Simulation summary

Within PBEsol, a 2D slab of MoO₆Te (+3% biaxial strain in its plane) (remark: doubtful) is found to have an electron affinity (EA) of 7.52 eV.
A 2D slab of ordered Hf₀.₅Ti₀.₅SSe (+2.4% uniaxial strain along a shortest lattice vector, other dimensions held) was studied in PBE, where its electron affinity (EA) equals 5.37 eV.
Within HSE06@PBE, a sheet of InS (+1% biaxial strain in its plane) is found to have an electron affinity (EA) of 3.48 eV.
Within PBE, a 2D slab of HfS₈Sn₃ is found to have an electron affinity (EA) of 5.78 eV.